gas-phase formation of In(CH₃)₂Cl and BCl₂CH₃ from In(CH₃)₃ and BCl₃ via ligand exchange / CCSD(T)//ωB97X-D3(BJ) (remark: not checked against measurements) / ΔH of reaction at 298 K -100.9 kJ mol⁻¹
gas-phase reaction TiEt4 + H2O → TiEt3(OH) + C2H6 / r2SCAN-D4//PBE0-D3(BJ) (remark: not checked against measurements) / enthalpy change of the reaction at 298 K -184.7 kJ mol⁻¹
gas-phase formation of Ta(CH₃)Cl₄ and Al(CH₃)₂Cl from TaCl₅ and Al(CH₃)₃ via ligand exchange / PBE0-D3(BJ)//ωB97X-D3(BJ) (remark: not checked against measurements) / ΔH of reaction at 298 K -42.2 kJ mol⁻¹
gas-phase formation of CH₃SiCl(CH₃)SiH₃ and SiH₃CH₃ from SiCl(CH₃)₃ and Si₂H₆ by silylation / PW6B95-D3(BJ)//ωB97X-D3(BJ) (remark: not checked against measurements) / ΔH of reaction at 298 K 13.8 kJ mol⁻¹
gas-phase reaction TaCl4(OiPr) → TaHCl4 + Me2CO / PBE0-D3(BJ) (remark: not checked against measurements) / enthalpy change of the reaction at 298 K 209.2 kJ mol⁻¹ / ΔS_rxn at 298 K and 1 bar 178 J/(mol K)
gas-phase reaction SiCl(CH3)3 + C6H5OH → Si(CH3)3(OC6H5) + HCl, second reactant: a molecular model of a phenolic hydroxyl; surface modeled: an oxidised carbon mask, or a resist / PBE0-D3(BJ)//ωB97X-D3(BJ) (remark: not checked against measurements) / ΔH of reaction at 298 K 12.7 kJ mol⁻¹
gas-phase reaction Co(EtCp)2 → Co + [CH3][CH2][C]1[CH][CH][CH]([CH]2[CH][CH][CH][C]2[CH2][CH3])[CH]1 / optB88-vdW//PBE0-D3(BJ) (remark: not checked against measurements; a ground state's spin is unsure) / molar reaction enthalpy at 298 K 480.5 kJ mol⁻¹
gas-phase reaction H2O + SiF(OSiH3)3 → HF + Si(OH)(OSiH3)3, second reactant: a molecular model of a fluoride; surface modeled: silica / r2SCAN-D4//ωB97X-D3(BJ) (remark: not checked against measurements) / ΔH of reaction at 298 K 40.6 kJ mol⁻¹
the gas-phase reaction IrCl(CO)2 + NH3 → Ir(NH2)(CO)2 + HCl / r2SCAN-D4//PBE0-D3(BJ) (remark: not checked against measurements) / enthalpy change of the reaction at 298 K 52.3 kJ mol⁻¹
gas-phase reaction CH3NC(CH3)NCH2 → CH3NCCH2 + CH2NH / optB88-vdW//PBE0-D3(BJ) (remark: not checked against measurements) / molar reaction enthalpy at 298 K 119.1 kJ mol⁻¹
the gas-phase reaction MnCp2 + NH3 → MnCp(NH2) + CpH / CCSD(T)//PBE0-D3(BJ) (remark: not checked against measurements; a ground state's spin is unsure) / enthalpy change of the reaction at 298 K 75.9 kJ mol⁻¹
gas-phase reaction TiH(OtBu)3 → Ti(OtBu)2 + tBuOH / CCSD(T)//PBE0-D3(BJ) (remark: not checked against measurements) / enthalpy change of the reaction at 298 K 300.6 kJ mol⁻¹